Calculated properties

Hf on Y's site next to N on O's site in cubic Y2O3 (Ia-3) (charge +1, spin 1/2, on the Y site with 6 O at a mean 2.28 Å, about C1 symmetry, nucleus: Y with 5 O at 2.21 to 2.31 Å and 1 N at 2.50 Å, 2.5 Å from the atom with the most spin) was studied in DFT-HSE06 (remark: the isotropic part lacks core polarization), where its ⁸⁹Y principal hyperfine coupling constant (smallest in magnitude) equals -11.2 MHz, its yttrium-89 principal hyperfine coupling of intermediate magnitude equals -11.4 MHz and its largest-magnitude principal value of the ⁸⁹Y hyperfine tensor equals -28.4 MHz.